Relaxed structures from a DFT study of these cases:
- P on Si's site with added H near the interface of HfO2/SiO2 on Si0.75Ge0.25(001) strained to Si
- P on Si's site near the interface of HfO2/SiO2 on Si0.75Ge0.25(001) strained to Si

They can include metastable forms and reference structures, such as a clean host or a free molecule. Learned potentials proposed many of the starting structures, and made any amorphous part.

A periodic cell (Ge22H5Hf33O130PSi99, charge +2), relaxed in r2SCAN:
290
Lattice="10.8885 0 0 0 10.8885 0 1.0626 -0.3853 38.1647" pbc="T T T"
O 2.854 2.752 0.109
Si 4.059 3.852 0.219
O 8.324 8.122 0.162
Si 9.487 9.259 0.202
Si 1.6 1.738 0.319
Si 2.01 7.043 0.283
Si 4.084 9.376 0.276
Si 7.215 6.965 0.401
Si 7.515 1.79 0.475
Si 9.156 3.559 0.481
Ge 2.835 0.043 1.534
Si 0.257 8.122 1.495
Si 8.527 0.041 1.632
Si 5.691 2.761 1.604
Si 3.083 5.494 1.635
Ge 5.598 8.164 1.63
Ge 8.312 5.371 1.733
Ge 0.074 2.736 1.764
Si 4.308 1.357 2.925
Ge 1.569 4.194 2.986
Si 9.822 6.77 2.953
Si 1.534 9.503 2.964
Ge 7.032 9.599 2.96
Si 6.928 4.071 3.134
Si 4.348 6.789 3.109
Si 9.778 1.276 3.175
Ge 2.945 2.717 4.341
Ge 8.415 8.141 4.335
Si 5.624 0.022 4.363
Si 8.359 2.694 4.425
Si 0.215 5.486 4.426
Si 2.924 8.181 4.365
Si 5.664 5.454 4.514
Si 0.273 10.822 4.465
Si 6.988 1.343 5.744
Si 1.579 6.83 5.747
Si 1.611 1.345 5.791
Si 4.266 4.082 5.777
Si 9.753 4.073 5.772
Si 7.063 6.811 5.818
Si 4.304 9.525 5.761
Si 9.753 9.494 5.766
Ge 8.366 -0.024 7.126
Si 0.232 2.706 7.145
Ge 5.619 2.689 7.131
Si 2.985 0.016 7.158
Ge 2.916 5.458 7.156
Si 8.434 5.452 7.164
Ge 11.08 8.118 7.16
Si 5.675 8.172 7.16
Si 9.76 1.337 8.502
Si 1.556 4.077 8.544
Ge 7.01 4.094 8.514
Si 4.333 6.795 8.535
Ge 1.584 9.536 8.527
Si 4.313 1.339 8.582
Si 9.748 6.771 8.602
Si 7.028 9.509 8.562
Si 5.711 0.002 9.94
Si 11.046 -0.038 9.895
Ge 8.381 2.676 9.909
Si 2.965 2.76 9.889
Si 5.653 5.441 9.927
Ge 2.973 8.144 9.948
Si 8.382 8.155 9.943
Si 11.118 5.415 9.96
Si 1.549 1.372 11.106
Si 4.339 4.076 11.335
Si 9.693 4.082 11.274
Si 1.598 6.768 11.34
Si 6.998 6.796 11.28
Si 4.383 9.529 11.288
Si 7.069 1.306 11.376
Si 9.726 9.501 11.356
Ge 2.904 0.048 12.493
Ge 11.025 2.6 12.518
Si 5.731 2.72 12.72
Si 3.037 5.486 12.715
Ge 8.341 5.457 12.704
Si 11.115 8.123 12.692
Ge 5.703 8.155 12.747
Si 8.372 -0.07 12.806
Ge 1.497 4.082 13.804
Si 4.478 1.119 13.896
Si 1.671 9.511 13.901
Si 9.784 1.281 14.085
Si 9.752 6.808 14.106
Si 7.029 4.058 14.196
Si 4.27 6.888 14.214
Ge 7.059 9.466 14.351
H 3.899 2.182 14.926
Si 0.564 0.109 15.3
Si 2.413 2.64 15.333
Si 10.924 5.189 15.277
Si 8.751 2.907 15.401
P 5.857 5.718 15.439
Si 3.275 8.73 15.436
Si 5.102 10.341 15.443
Si 8.259 7.795 15.638
O 1.682 1.266 15.694
O 9.862 4.043 15.833
O 7.034 6.66 15.889
H 0.86 5.759 16.36
O 2.883 3.417 16.632
O 8.227 2.124 16.723
O 11.188 10.233 16.715
H 5.326 0.052 16.787
O 5.113 5.403 16.789
O 2.462 8.632 16.871
O 8.84 8.042 17.136
Si 1.258 9.365 17.732
O 6.495 3.577 17.894
O 10.002 5.913 18.14
Si 7.852 2.715 18.201
Si 2.547 3.424 18.232
O 1.04 4.019 18.346
Si 5.351 4.647 18.267
Si 9.747 7.495 18.401
O 11.177 8.254 18.384
O 9.204 3.485 18.679
O 2.677 1.929 18.777
O 3.856 4.252 18.755
O 1.955 10.296 18.838
Si 10.456 4.531 18.889
O 7.334 1.572 19.177
O 6 5.575 19.397
Si 2.056 0.772 19.733
O 8.957 7.744 19.8
O 11.44 1.287 20.062
O 6.624 10.097 20.147
Si 7.49 0.565 20.441
O 10.666 4.831 20.432
O 9.1 0.311 20.529
Si 6.381 5.224 20.964
O 2.927 0.57 21.055
Si 10.349 1.056 21.218
O 7.807 4.536 21.216
Si 9.163 8.016 21.405
O 5.246 4.204 21.545
Hf 5.957 8.844 21.515
O 6.375 6.702 21.632
O 10.353 8.971 21.706
O 7.073 1.205 21.846
O 3.208 5.773 21.807
O 9.998 2.446 22.041
O 4.105 8.242 21.971
Hf 9.666 4.477 22.053
O 9.278 6.606 22.247
O 7.836 8.615 22.229
O 2.854 3.144 22.31
Si 3.863 4.39 22.343
O 1.514 7.715 22.302
O 10.966 0.289 22.501
Si 2.982 7.208 22.513
O 5.322 10.325 22.76
Hf 3.152 1.047 22.985
O 11.27 4.827 23.313
Hf 0.659 9.246 23.284
Hf 7.556 6.686 23.514
O 2.546 9.967 23.452
Hf 6.556 0.862 23.742
O 4.894 1.993 23.774
O 1.563 1.824 23.872
O 3.813 4.632 23.993
O 6.447 5.046 23.951
Hf 10.409 1.547 24.14
O 8.835 4.886 24.107
O 8.386 2.01 24.169
O 3.326 7.242 24.186
O 5.845 7.659 24.165
Hf 1.827 3.84 24.339
Hf 4.393 9.227 24.318
O 11.44 7.839 24.817
Hf 10.41 6.047 24.91
O 10.615 10.61 24.899
O 8.714 7.473 24.957
Hf 5.014 5.946 25.13
O 6.197 10.157 25.068
O 3.694 0.35 25.211
Hf 7.47 3.63 25.171
O 10.985 3.086 25.418
O 1.363 5.492 25.627
O 6.567 1.683 25.73
Hf 4.528 2.214 25.92
O 2.698 3.019 26.05
O 5.561 4.032 26.058
Hf 2.132 7.327 26.174
O 3.694 8.782 26.205
O 6.683 6.276 26.459
O 3.739 6.037 26.656
O 8.579 9.777 26.693
O 9.772 6 26.776
Hf 6.788 -0.251 26.945
O 1.435 0.784 27.006
Hf 8.276 7.597 26.959
O 1.254 9.123 27.032
Hf 10.496 10.428 26.959
O 7.973 3.764 27.058
Hf 2.989 10.478 27.084
O 9.904 1.463 27.187
Hf 0.915 2.721 27.324
O 4.677 0.868 27.516
O 6.483 8.796 27.722
Hf 6.487 4.919 28.041
O 1.923 6.905 28.23
O 9.946 7.945 28.194
O 7.254 1.129 28.361
O 10.368 3.918 28.363
Hf 8.855 2.5 28.539
O 2.229 3.785 28.475
O 4.895 3.634 28.561
Hf 3.349 5.474 28.645
O 7.994 6.177 28.702
Hf 9.927 5.855 28.923
O 5.201 6.371 28.998
O 2.741 9.724 29.032
O 10.599 10.337 29.035
Hf 11.696 8.512 29.144
Hf 5.587 1.879 29.367
O 0.906 1.868 29.503
O 7.278 3.476 29.56
Hf 5.754 8.308 29.556
O 5.397 10.462 29.808
O 3.719 1.499 30.056
O 11.051 6.932 30.279
O 9.258 1.885 30.432
Hf 2.343 2.96 30.359
O 2.903 5.101 30.534
O 7.367 8.182 30.537
Hf 10.882 0.49 30.747
Hf 3.6 10.352 30.679
O 9.517 4.668 30.898
O 4.385 8.455 31.047
O 0.89 9.359 31.05
O 5.835 2.503 31.395
Hf 7.911 3.241 31.554
O 1.932 0.854 31.758
O 1.039 3.689 31.803
Si 10.559 4.501 32.113
Si 7.692 8.399 32.105
O 3.483 3.372 32.233
O 7.059 4.925 32.235
Hf 11.144 7.862 32.302
O 9.863 0.093 32.435
O 2.376 7.206 32.419
O 9.153 7.842 32.381
O 7.44 9.951 32.46
Hf 2.497 5.179 32.61
Si 4.816 2.594 32.67
O 7.786 1.706 32.795
O 11.216 5.808 32.786
O 6.48 7.588 32.924
O 3.198 9.83 32.853
O 4.249 1.11 33.044
Si 8.387 0.242 33.073
Si 2.735 0.468 33.143
O 4.706 5.935 33.1
Hf 4.038 7.943 33.119
O 9.744 3.575 33.212
Si 6.356 5.934 33.248
O 5.428 3.31 34.005
O 11.195 8.705 34.102
O 1.915 0.77 34.467
O 2.418 5.171 34.577
O 8.247 0.047 34.698
O 7.169 5.829 34.664
Si 9.966 3.419 34.869
O 3.4 7.589 34.982
O 11.494 2.874 35.22
O 8.784 2.488 35.428
O 9.626 4.895 35.423
O 9.25 7.454 35.416
O 3.478 2.532 35.499
Si 5.104 2.784 35.526
Si 10.752 8.116 35.524
Si 1.944 1.953 35.58
Si 8.478 6.043 35.609
Si 2.426 6.422 35.594
Si 7.795 1.222 35.705
O 6.183 1.554 35.675
O 11.812 6.955 35.907
O 5.441 3.776 36.788
O 10.81 9.194 36.78
O 1.851 1.261 37.05
O 2.846 5.839 37.066
O 7.87 5.96 37.121
O 8.116 0.747 37.214
H 5.809 9.566 37.243
H 10.735 3.629 37.343
O 4.03 7.894 37.978

A periodic cell (Ge22H5Hf33O130PSi99, charge +2), relaxed in r2SCAN:
290
Lattice="10.8885 0 0 0 10.8885 0 1.0626 -0.3853 38.1647" pbc="T T T"
O 2.844 2.758 0.114
Si 4.05 3.855 0.223
O 8.313 8.129 0.165
Si 9.479 9.263 0.205
Si 1.59 1.743 0.324
Si 2.001 7.049 0.287
Si 4.073 9.384 0.284
Si 7.207 6.97 0.404
Si 7.505 1.796 0.48
Si 9.144 3.567 0.487
Ge 2.825 0.05 1.545
Si 0.248 8.126 1.503
Si 8.518 0.046 1.635
Si 5.68 2.765 1.612
Si 3.074 5.5 1.639
Ge 5.588 8.169 1.634
Ge 8.301 5.378 1.742
Ge 0.063 2.743 1.767
Si 4.297 1.364 2.939
Ge 1.557 4.204 2.989
Si 9.812 6.777 2.964
Si 1.522 9.51 2.973
Ge 7.021 9.605 2.965
Si 6.916 4.078 3.143
Si 4.337 6.795 3.115
Si 9.766 1.283 3.179
Ge 2.93 2.728 4.35
Ge 8.402 8.149 4.344
Si 5.616 0.027 4.375
Si 8.347 2.7 4.434
Si 0.204 5.492 4.437
Si 2.914 8.187 4.374
Si 5.651 5.461 4.522
Si 0.259 10.831 4.472
Si 6.98 1.349 5.758
Si 1.59 1.361 5.8
Si 4.255 4.089 5.785
Si 9.739 4.08 5.784
Si 1.57 6.836 5.758
Si 7.047 6.821 5.827
Si 4.291 9.533 5.772
Si 9.741 9.504 5.774
Ge 8.36 -0.016 7.145
Ge 5.607 2.696 7.142
Si 2.97 0.036 7.158
Si 0.209 2.714 7.168
Ge 2.907 5.464 7.169
Si 8.416 5.459 7.172
Ge 11.068 8.129 7.168
Si 5.664 8.181 7.176
Si 9.742 1.346 8.54
Ge 6.997 4.1 8.528
Ge 1.568 9.562 8.523
Si 4.296 1.349 8.592
Si 1.544 4.085 8.558
Si 4.324 6.796 8.551
Si 9.73 6.781 8.605
Si 7.016 9.521 8.578
Si 11.046 -0.027 9.925
Ge 8.338 2.673 9.945
Si 2.949 2.768 9.907
Ge 2.969 8.181 9.93
Si 5.69 0.013 9.952
Si 5.643 5.438 9.952
Si 11.098 5.429 9.963
Si 8.371 8.162 9.954
Si 1.574 1.361 11.149
Si 9.677 4.089 11.28
Si 1.563 6.835 11.305
Si 6.995 6.8 11.295
Si 4.369 9.539 11.299
Si 6.993 1.331 11.425
Si 4.316 4.077 11.362
Si 9.702 9.517 11.371
Ge 11.002 2.581 12.521
Ge 2.96 0.064 12.55
Ge 8.339 5.459 12.721
Si 3.02 5.572 12.651
Si 11.102 8.156 12.714
Si 8.327 -0.058 12.805
Si 5.642 2.711 12.823
Ge 5.696 8.162 12.752
Ge 1.38 4.241 13.672
Si 1.677 9.536 13.921
Si 4.388 1.173 14.13
Si 9.745 1.271 14.087
Si 9.765 6.8 14.122
H 2.561 3.24 14.207
Si 7.016 4.065 14.206
Si 4.256 6.897 14.213
Ge 7.06 9.458 14.363
Si 0.521 0.112 15.31
Si 10.919 5.184 15.337
Si 2.805 2.251 15.395
Si 8.735 2.904 15.404
P 5.851 5.721 15.434
Si 3.273 8.725 15.451
Si 5.127 10.301 15.497
Si 8.261 7.788 15.638
O 1.493 1.389 15.702
O 9.855 4.032 15.848
O 7.018 6.674 15.884
H 0.9 5.729 16.392
O 2.986 3.321 16.563
O 8.215 2.107 16.719
O 11.183 10.221 16.726
O 5.111 5.405 16.785
H 5.372 -0.105 16.884
O 2.455 8.612 16.883
O 8.84 8.016 17.14
Si 1.251 9.346 17.738
O 6.504 3.577 17.89
O 10.02 5.885 18.132
Si 7.854 2.703 18.197
Si 2.568 3.381 18.153
O 1.06 3.984 18.262
Si 5.349 4.639 18.255
Si 9.75 7.465 18.4
O 11.176 8.23 18.386
O 2.684 1.888 18.718
O 9.22 3.458 18.663
O 3.848 4.228 18.717
Si 10.486 4.49 18.857
O 1.943 10.274 18.85
O 7.33 1.568 19.18
O 5.985 5.566 19.393
Si 2.065 0.765 19.719
O 8.962 7.712 19.798
O 0.571 1.304 20.058
O 6.644 10.084 20.144
Si 7.506 0.555 20.437
O 10.713 4.772 20.403
O 9.119 0.311 20.507
O 2.946 0.578 21.036
Si 6.392 5.213 20.953
Si 10.363 1.055 21.208
O 7.826 4.534 21.191
Si 9.177 8.003 21.399
O 5.264 4.192 21.544
Hf 5.971 8.833 21.513
O 6.389 6.691 21.624
O 10.365 8.962 21.691
O 7.098 1.188 21.847
O 3.226 5.765 21.801
O 10.004 2.438 22.04
Hf 9.691 4.473 22.029
O 4.117 8.234 21.96
O 9.301 6.593 22.24
O 7.852 8.6 22.226
O 2.867 3.138 22.306
Si 3.878 4.382 22.338
O 1.527 7.705 22.293
O 10.979 0.281 22.488
Si 2.996 7.2 22.504
O 5.334 10.316 22.755
Hf 3.165 1.041 22.972
O 11.283 4.818 23.3
Hf 0.671 9.238 23.273
O 2.558 9.961 23.438
Hf 7.568 6.672 23.504
Hf 6.568 0.851 23.74
O 4.906 1.983 23.767
O 1.575 1.816 23.863
O 6.458 5.036 23.948
O 3.825 4.625 23.989
Hf 10.421 1.54 24.129
O 8.848 4.872 24.094
O 8.397 1.997 24.17
O 3.337 7.236 24.179
O 5.858 7.65 24.155
Hf 1.839 3.831 24.331
Hf 4.403 9.22 24.312
O 11.449 7.832 24.806
Hf 10.418 6.037 24.9
O 8.723 7.462 24.949
O 10.627 10.604 24.891
Hf 5.025 5.939 25.126
O 6.206 10.147 25.067
O 3.703 0.341 25.206
Hf 7.482 3.62 25.166
O 10.995 3.077 25.41
O 1.372 5.484 25.617
O 6.576 1.675 25.726
Hf 4.536 2.207 25.913
O 2.708 3.012 26.045
O 5.571 4.024 26.054
Hf 2.139 7.32 26.168
O 3.701 8.775 26.198
O 6.69 6.272 26.456
O 3.747 6.03 26.65
O 8.589 9.771 26.686
O 9.782 5.995 26.768
Hf 6.799 -0.256 26.943
O 1.444 0.778 27.002
Hf 8.286 7.59 26.953
O 1.262 9.117 27.026
Hf 10.505 10.424 26.952
O 7.982 3.759 27.054
Hf 2.998 10.472 27.079
O 9.913 1.458 27.184
Hf 0.923 2.716 27.319
O 4.683 0.865 27.512
O 6.493 8.793 27.721
Hf 6.495 4.914 28.037
O 1.929 6.899 28.223
O 9.955 7.939 28.188
O 7.26 1.125 28.359
O 10.377 3.914 28.359
Hf 8.863 2.495 28.537
O 2.236 3.78 28.471
O 4.902 3.633 28.561
Hf 3.357 5.468 28.641
O 8.003 6.172 28.695
Hf 9.937 5.851 28.918
O 5.209 6.368 28.995
O 2.749 9.719 29.028
O 10.606 10.332 29.029
Hf 0.815 8.508 29.14
Hf 5.592 1.876 29.365
O 0.912 1.863 29.5
O 7.285 3.472 29.557
Hf 5.758 8.306 29.554
O 5.401 10.461 29.806
O 3.724 1.497 30.054
O 11.057 6.929 30.275
O 9.264 1.88 30.429
Hf 2.346 2.958 30.357
O 2.905 5.1 30.53
O 7.371 8.18 30.536
Hf 10.887 0.486 30.744
Hf 3.604 10.35 30.677
O 9.522 4.665 30.895
O 4.39 8.454 31.046
O 0.897 9.356 31.046
O 5.839 2.502 31.394
Hf 7.915 3.24 31.552
O 1.936 0.853 31.756
O 1.043 3.687 31.802
Si 10.564 4.499 32.111
Si 7.697 8.396 32.104
O 3.488 3.371 32.23
O 7.063 4.923 32.236
Hf 11.148 7.862 32.301
O 9.868 0.09 32.433
O 2.38 7.205 32.418
O 9.158 7.838 32.377
O 7.446 9.947 32.462
Hf 2.502 5.178 32.609
Si 4.82 2.594 32.669
O 7.792 1.703 32.791
O 11.22 5.807 32.783
O 6.484 7.586 32.923
O 3.201 9.83 32.853
O 4.252 1.11 33.044
Si 8.393 0.24 33.073
Si 2.738 0.469 33.142
O 4.709 5.934 33.098
Hf 4.041 7.943 33.118
O 9.746 3.576 33.211
Si 6.358 5.931 33.248
O 5.427 3.311 34.006
O 11.192 8.706 34.1
O 1.916 0.772 34.465
O 2.421 5.173 34.576
O 8.251 0.05 34.699
O 7.168 5.828 34.666
Si 9.966 3.421 34.869
O 3.402 7.59 34.98
O 11.493 2.875 35.222
O 8.781 2.492 35.425
O 9.626 4.898 35.422
O 9.248 7.455 35.417
O 3.477 2.531 35.501
Si 5.103 2.784 35.527
Si 10.75 8.117 35.524
Si 1.943 1.953 35.581
Si 8.477 6.043 35.611
Si 2.426 6.424 35.593
Si 7.795 1.225 35.704
O 6.182 1.554 35.673
O 11.811 6.956 35.903
O 5.438 3.774 36.791
O 10.807 9.193 36.782
O 1.847 1.262 37.051
O 2.842 5.845 37.068
O 7.869 5.961 37.123
O 8.113 0.754 37.216
H 10.719 3.637 37.348
H 5.798 9.577 37.252
O 4.018 7.904 37.984

A periodic cell (Ge22H5Hf33O130PSi99), relaxed in r2SCAN:
290
Lattice="10.8885 0 0 0 10.8885 0 1.0626 -0.3853 38.1647" pbc="T T T"
O 2.842 2.749 0.08
O 8.311 8.119 0.131
Si 4.048 3.847 0.229
Si 9.475 9.256 0.208
Si 1.593 1.734 0.328
Si 1.997 7.041 0.297
Si 4.071 9.37 0.283
Si 7.203 6.965 0.406
Si 7.501 1.784 0.488
Si 9.142 3.552 0.488
Ge 2.825 0.038 1.539
Si 0.242 8.119 1.501
Si 8.511 0.033 1.639
Si 5.675 2.754 1.608
Si 3.067 5.488 1.642
Ge 5.586 8.162 1.635
Ge 8.301 5.37 1.733
Ge 0.065 2.734 1.768
Si 4.293 1.354 2.936
Ge 1.556 4.19 3
Si 9.807 6.768 2.961
Si 1.519 9.502 2.968
Ge 7.019 9.592 2.974
Si 6.915 4.067 3.132
Si 4.334 6.785 3.114
Si 9.765 1.272 3.177
Ge 8.401 8.134 4.349
Si 5.609 0.02 4.373
Ge 2.931 2.712 4.357
Si 8.343 2.691 4.427
Si 0.198 5.486 4.435
Si 2.907 8.178 4.369
Si 5.65 5.444 4.511
Si 0.256 10.819 4.469
Si 1.589 1.341 5.801
Si 6.972 1.345 5.752
Si 4.257 4.08 5.785
Si 9.733 4.071 5.779
Si 1.562 6.832 5.756
Si 7.043 6.796 5.82
Si 4.282 9.524 5.766
Si 9.74 9.494 5.774
Ge 8.351 -0.024 7.131
Ge 5.608 2.69 7.147
Si 2.962 0.014 7.168
Si 0.21 2.706 7.153
Si 8.412 5.444 7.177
Ge 2.903 5.459 7.157
Ge 11.064 8.123 7.175
Si 5.651 8.157 7.151
Si 9.737 1.342 8.516
Si 1.542 4.081 8.541
Ge 6.996 4.091 8.542
Si 4.31 6.795 8.544
Ge 1.567 9.539 8.548
Si 7.003 9.49 8.54
Si 4.29 1.34 8.589
Si 9.726 6.772 8.61
Si 5.681 -0.038 9.912
Si 11.03 -0.024 9.91
Ge 8.36 2.663 9.94
Si 2.942 2.772 9.895
Si 5.624 5.443 9.941
Si 8.347 8.155 9.942
Si 11.111 5.422 9.958
Ge 2.957 8.144 9.966
Si 1.547 1.376 11.126
Si 7.015 1.251 11.349
Si 9.703 4.086 11.271
Si 6.966 6.807 11.292
Si 4.361 9.528 11.306
Si 9.693 9.504 11.349
Si 4.315 4.077 11.353
Si 1.587 6.766 11.361
Ge 2.948 0.095 12.509
Ge 11.051 2.639 12.543
Si 5.677 2.631 12.671
Ge 8.329 5.451 12.667
Si 11.089 8.147 12.684
Si 8.341 -0.072 12.81
Si 3.017 5.494 12.755
Ge 5.663 8.153 12.78
Ge 1.546 4.053 13.892
Si 1.585 9.618 13.864
Si 7.012 3.984 14.024
Si 4.289 1.333 14.063
Si 9.754 1.31 14.068
Si 9.722 6.815 14.071
Si 4.218 6.935 14.274
Ge 7.007 9.495 14.37
H 5.968 4.699 14.793
Si 2.646 2.503 15.234
Si 10.894 5.186 15.233
Si 0.525 0.197 15.308
Si 8.685 2.944 15.32
Si 3.186 8.819 15.335
Si 5.018 10.42 15.396
Si 8.243 7.786 15.629
O 1.589 1.362 15.753
O 9.789 4.08 15.799
O 7.101 6.579 15.862
P 5.535 6.928 16.194
H 0.771 5.8 16.338
O 3.076 3.311 16.581
O 8.131 2.197 16.668
O 11.146 10.273 16.716
H 5.266 -0.044 16.804
O 2.425 8.678 16.821
O 5.053 5.628 16.995
O 8.861 8.048 17.133
Si 1.237 9.391 17.686
O 6.459 3.652 17.974
Si 7.816 2.77 18.149
Si 2.592 3.386 18.122
O 1.062 3.972 18.233
O 10.039 5.916 18.171
Si 5.301 4.722 18.315
Si 9.767 7.499 18.374
O 11.182 8.277 18.39
O 9.202 3.488 18.644
O 2.689 1.915 18.757
O 3.822 4.238 18.793
Si 10.495 4.489 18.809
O 1.924 10.288 18.847
O 7.363 1.598 19.15
O 5.951 5.598 19.504
Si 2.054 0.776 19.695
O 8.977 7.734 19.8
O 0.562 1.317 20.068
O 6.652 10.12 20.146
Si 7.501 0.607 20.411
O 10.719 4.727 20.383
O 9.104 0.327 20.56
O 2.916 0.58 21.044
Si 6.387 5.203 21.014
Si 10.369 1.066 21.216
O 7.83 4.544 21.269
Si 9.187 8.006 21.391
Hf 5.997 8.831 21.47
O 5.281 4.163 21.622
O 6.381 6.681 21.704
O 10.366 8.967 21.723
O 7.065 1.244 21.822
O 3.254 5.77 21.827
Hf 9.72 4.486 22.002
O 10.02 2.442 22.077
O 4.151 8.245 22.051
O 7.852 8.599 22.218
O 2.844 3.154 22.336
O 9.318 6.603 22.255
O 1.549 7.711 22.305
Si 3.88 4.377 22.366
O 11 0.29 22.496
Si 3.012 7.199 22.532
O 5.386 10.294 22.74
Hf 3.142 1.043 22.954
O 11.292 4.835 23.314
Hf 0.682 9.244 23.277
Hf 7.577 6.657 23.513
O 2.571 9.967 23.451
Hf 6.571 0.865 23.706
O 4.894 1.971 23.755
O 1.576 1.817 23.89
O 3.829 4.614 24.021
O 6.466 5.023 23.986
Hf 10.422 1.545 24.124
O 8.856 4.88 24.124
O 8.399 1.993 24.177
O 3.34 7.219 24.208
O 5.875 7.63 24.225
Hf 1.836 3.833 24.34
Hf 4.432 9.204 24.29
O 11.46 7.837 24.814
Hf 10.425 6.044 24.904
O 10.628 10.604 24.895
O 8.73 7.47 24.963
O 6.213 10.157 25.055
O 3.708 0.342 25.22
Hf 7.497 3.619 25.179
Hf 5.034 5.933 25.152
O 10.992 3.081 25.421
O 1.374 5.487 25.636
O 6.573 1.679 25.716
Hf 4.536 2.205 25.89
O 2.708 3.013 26.061
O 5.58 4.019 26.093
Hf 2.15 7.324 26.171
O 3.709 8.779 26.192
O 6.698 6.271 26.489
O 3.753 6.032 26.672
O 8.594 9.774 26.692
O 9.784 5.999 26.778
Hf 6.808 -0.245 26.923
Hf 10.514 10.422 26.95
O 1.447 0.777 27.008
Hf 8.29 7.591 26.956
O 1.271 9.12 27.031
O 7.989 3.758 27.072
Hf 3.011 10.477 27.067
O 9.916 1.455 27.191
Hf 0.929 2.716 27.319
O 4.684 0.886 27.515
O 6.486 8.813 27.719
Hf 6.502 4.914 28.057
O 1.937 6.906 28.233
O 9.961 7.946 28.192
O 7.26 1.13 28.355
O 10.382 3.912 28.365
Hf 8.869 2.493 28.54
O 2.233 3.789 28.478
O 4.897 3.661 28.611
Hf 3.367 5.472 28.653
O 8.014 6.17 28.716
Hf 9.946 5.851 28.917
O 5.214 6.383 29.01
O 2.761 9.72 29.028
O 10.613 10.335 29.034
Hf 0.824 8.51 29.14
Hf 5.591 1.877 29.366
O 0.916 1.865 29.506
O 7.29 3.466 29.566
Hf 5.755 8.323 29.55
O 5.402 10.478 29.82
O 3.721 1.502 30.055
O 11.063 6.931 30.277
O 9.27 1.877 30.434
Hf 2.35 2.965 30.358
O 2.898 5.107 30.539
O 7.371 8.193 30.527
Hf 10.892 0.486 30.745
Hf 3.6 10.357 30.68
O 9.528 4.661 30.897
O 4.392 8.463 31.048
O 0.907 9.356 31.048
O 5.842 2.498 31.398
Hf 7.92 3.236 31.556
O 1.938 0.849 31.758
O 1.045 3.682 31.81
Si 10.566 4.496 32.115
Si 7.699 8.395 32.096
O 3.492 3.373 32.229
O 7.061 4.922 32.227
Hf 11.152 7.861 32.302
O 9.87 0.084 32.433
O 2.381 7.205 32.419
O 9.16 7.835 32.363
O 7.449 9.945 32.461
Hf 2.503 5.176 32.616
Si 4.822 2.592 32.672
O 7.795 1.696 32.787
O 11.222 5.805 32.783
O 6.487 7.583 32.913
O 3.201 9.828 32.858
O 4.251 1.107 33.039
Si 8.396 0.235 33.075
Si 2.738 0.467 33.147
O 4.711 5.934 33.094
Hf 4.041 7.942 33.121
O 9.744 3.574 33.211
Si 6.361 5.929 33.243
O 5.43 3.309 34.006
O 11.185 8.71 34.095
O 1.911 0.769 34.463
O 2.428 5.172 34.577
O 8.25 0.046 34.697
O 7.171 5.825 34.656
Si 9.965 3.418 34.874
O 3.403 7.586 34.977
O 11.494 2.871 35.209
O 8.775 2.487 35.412
O 9.624 4.897 35.416
O 9.246 7.452 35.397
O 3.475 2.528 35.481
Si 5.103 2.781 35.532
Si 10.746 8.119 35.523
Si 1.942 1.949 35.585
Si 8.475 6.043 35.614
Si 2.426 6.422 35.6
Si 7.793 1.219 35.709
O 6.18 1.547 35.662
O 11.807 6.953 35.88
O 5.438 3.772 36.786
O 10.807 9.19 36.775
O 1.847 1.255 37.046
O 2.834 5.841 37.067
O 7.86 5.962 37.114
O 8.116 0.747 37.211
H 5.789 9.555 37.241
H 10.704 3.603 37.335
O 4.02 7.886 37.972
